DFT results

When the Cu-F pair (Cu on Ru's site and F off-centre on a vacant Ru site) in hexagonal ruthenium (Ru) (space group P63/mmc) (supercell size: 96 sites) is calculated with PBEsol on rescaled r²SCAN geometries (remark: not checked against measurements; may include binding to the vacancy beside F; only an order of magnitude, with no vibrational entropy), the log10 of the equilibrium pairing constant (the pairs' concentration over the product of the lone atoms', all per host atom, in dilute solution at 100 °C) is 7.2 and the log10 of the equilibrium pairing constant (the pairs' concentration over the product of the lone atoms', all per host atom, in dilute solution at 400 °C) is 4.3. We ran r²SCAN on N on O's site next to interstitial H in rhombohedral LaAlO3 (space group R-3c) (charge 0, atom: N with 1 H at 1.01 Å, 2 Al at 1.96 Å and 4 La at 2.49 to 3.00 Å, part of the defect) and found that its Bader charge of N (ground state) is -1.78 e. When vacancy-mediated silicon diffusion in Ru2Al3 (space group I4/mmm) (on Al's site, paired with a vacancy of Al, rich limits set by the pure elements or spontaneous vacancies, ignoring other compounds) is calculated with RPBE on r²SCAN geometries (remark: the same calculation in r2SCAN missed its lab check; diffusion in real samples may be far faster), the activation energy of diffusion with equilibrium vacancies (Ru-rich) is 2.83 eV and the activation energy of diffusion with equilibrium vacancies (Al-rich) is 3.95 eV. We ran TASK on r²SCAN geometries on GaAs (F-43m) at a substitutional Zr doping level of 6.9×10²⁰ cm⁻³ (Ga-site dopant fraction x = 3.12%) (periodic array of neutral dopants, at the undoped r2SCAN lattice, no spin-orbit coupling) (remark: not checked against measurements) and found that its magnetic moment per dopant is 1 μB, its magnetic moment on Zr is 0.62 μB and its magnetic moment on Zr's neighbors is -0.10 μB. When the oxygen–tellurium complex (O_i–Te_Si) in diamond cubic Si (net spin 0 μB at charge +2 and 1 μB at charge +1) is calculated with r²SCAN, the mass-weighted displacement ΔQ between the charge states (+2/+1) is 0.73 amu^½ Å and the largest displacement of an atom between the charge states (+2/+1) is 0.09 Å. We ran PBEsol on HSE06 geometries on the hafnium–carbon complex (HfZr–CO) in monoclinic ZrO2 (charge -1, spin 1/2, on the O site with 4 Zr at a mean 2.21 Å, about C1 symmetry, nucleus: Zr with 6 O at 2.05 to 2.31 Å and 1 C at 2.27 Å, 2.27 Å from the atom with the most spin) (remark: this charge is never the stable one) and found that its quadrupole coupling eQVzz/h of ⁹¹Zr is -22.3 MHz and its net spin on the atom (in its Voronoi cell) is 0.085 electrons. We ran PBE0-D3(BJ) on r²SCAN+rVV10 geometries on the reaction Si-O + CH3OH → Si-OCH3 + H-O of one molecule with one Si-O bond in amorphous SiOCN with 11% H (modelled as Si40O40N18C10H14) (mean over 3 typical bonds) (remark: barely checked against measurements; the glass is a bond-switching model; probably about 0.2 eV too low, to judge by coupled cluster on molecules; at some sites the attacked bond doesn't fully break; at some sites a higher saddle may lie on the way) and found that its transition-state energy (relative to the free gas and the empty glass) is 2.26 eV and its activation barrier (from the molecule's lowest state beside the bond) is 2.83 eV. We ran transition-state theory on r²SCAN+rVV10 on one N2 molecule in BSG dielectric containing four boron atoms per 15 silicon atoms (represented by Si30B8O72) (at one cell's bottleneck, in a ring of 6 Si, 2 B and 8 O atoms, centred 2.04 Å from the nearest atom of the undisturbed glass, closest contact N to O 2.47 Å) (remark: not checked against measurements; the glass is a bond-switching model; uncertain by an order of magnitude or more; a real film may be far more permeable) and found that its log10 of the permeability in mol/(m s Pa) (that cell's, dilute gas, 200 °C) is -27.0, its log10 of the permeability in mol/(m s Pa) (that cell's, dilute gas, 400 °C) is -23.4 and its log10 of the permeability in mol/(m s Pa) (that cell's, dilute gas, 900 °C) is -19.7. When an O atom (bonded to 2 In and 1 Ga; to 1 In, 2 Ga and 1 Zn without the defect; 1.82 Å from the defect) at an O vacancy holding one H (charge -1; as H on metal; the missing O was bonded to 1 In, 2 Ga and 1 Zn; nearest metals Ga at 1.7 Å, Zn at 2.1 Å, In at 2.3 Å, Ga at 2.6 Å and Ga at 3.4 Å) in a-InGaZnO (In:Ga:Zn = 1:4:1) is calculated with r²SCAN (remark: not checked against measurements; a learned potential made the glass; metals trap two of the electrons, and in HSE06 such forms are almost never as stable as charge +1; includes a lasting rearrangement of the glass; without the cell's charged background, about 0.2 eV higher per unit of positive charge; with the core hole its sign may differ), the initial-state O 1s binding-energy shift (relative to its element's mean in the defect-free film) is 0.13 eV and the initial-state O 1s binding-energy shift (relative to the same atom without the defect) is 0.07 eV. When an O atom (neighbours Zn at 1.93 Å (which has 3 O), Zn at 2.01 Å (4 O), In at 2.18 Å (6 O), In at 2.20 Å (5 O); 2.59 Å from the defect) at an O vacancy (charge +2; the missing O was bonded to 3 In and 1 Zn; nearest metals In at 2.2 Å, Zn at 2.2 Å, In at 2.5 Å, In at 2.5 Å and Zn at 3.2 Å) in In-Zn-O in the amorphous phase (In:Zn at. ratio 1:2) (1 eV broadening, energy scale calibrated to ZnO's measured peak) is calculated with r²SCAN with half a core hole (remark: such values missed their lab check; a learned potential made the glass; includes a lasting rearrangement of the glass), the onset of the O K-edge absorption (where the cross-section reaches 0.25 Mb) is 531.45 eV, the centroid of the O K-edge absorption (over 528 to 548 eV) is 538.54 eV, the peak energy of the O K-edge absorption (1st of 2 peaks) is 533.8 eV and the peak energy of the O K-edge absorption (2nd of 2 peaks) is 538.2 eV. When a Si dangling bond (backed by two Si and one O) with added F (charge 0; 0.1 Å into the amorphous SiO2 from the Si/SiO2 interface at the channel's upper face; nearest its centre are F at 0.8 Å, Si at 0.8 Å and O at 2.0 Å) in a stack of HfO2 on SiO2 on Si(001) (model 2) is calculated with PBEsol on HSE06 geometries (remark: atoms' shifts narrowly missed their lab check; one small model of the interface), the initial-state Si 2p binding-energy shift caused by the defect (one atom 4.4 Å from the defect's centre) is 0.02 eV, the initial-state O 1s binding-energy shift caused by the defect (one atom 4.4 Å from the defect's centre) is 0.03 eV and the initial-state O 1s binding-energy shift caused by the defect (one atom 4.7 Å from the defect's centre) is -0.02 eV. We ran RPBE//rev-vdW-DF2 on the step Ir(CH2CHCH2)(CO)3* + O* → Ir(CH2CHCH2)(CO)2* + CO2* on Ir(211) with a preadsorbed O coverage of 7.7 nm⁻² (1.82 nm² cell) (remark: the barrier may be too high, as the path starts above the reactants' lowest state; a lower path, on which other bonds change too, may exist; the clean surface's cell may differ in width) and found that its energy of the transition state less that on the clean surface, both relative to the gas is 4.12 eV.